First-principles data

trigonal TmAgTe₂ (P3m1), carriers: holes by PBEsol, with HSE06's band energies -> acoustic-phonon contribution to the hole resistivity, to the nearest 5% 5 %, HSE06 valence-band density-of-states mass 0.81 m_e
tetragonal CdBeSe₂ (I-42d), carriers: holes by PBEsol, with HSE06's band energies -> acoustic-phonon contribution to the hole resistivity, to the nearest 5% 5 %, HSE06 valence-band density-of-states mass 0.73 m_e
trigonal ZnBe₃Se₄ (P3m1), carriers: holes by PBEsol, with HSE06's band energies -> acoustic-phonon contribution to the hole resistivity, to the nearest 5% 5 %, HSE06 valence-band density-of-states mass 0.79 m_e
hexagonal InTe (P6₃/mmc), carriers: holes by PBEsol, with HSE06's band energies -> acoustic-phonon contribution to the hole resistivity, to the nearest 5% 10 %, HSE06 valence-band density-of-states mass 0.37 m_e
trigonal TmTh₂Pt₂AgSn₃ (P3m1), carriers: holes by PBEsol, with HSE06's band energies -> acoustic-phonon contribution to the hole resistivity, to the nearest 5% 25 %, HSE06 valence-band density-of-states mass 0.79 m_e
cubic BeTe (F-43m) by PBEsol, with HSE06's band energies -> acoustic-phonon contribution to the hole resistivity, to the nearest 5% 30 %, momentum scattering time of holes 120 fs, hole mobility along the highest-mobility axis (full matrix elements) 520 cm²/Vs, abs(S) at nh = 10¹⁸ cm⁻³ (same model) 380 μV/K, HSE06 valence-band density-of-states mass 0.64 m_e, p-type weighted mobility μp(md*/m0)^(3/2) 260 cm²/Vs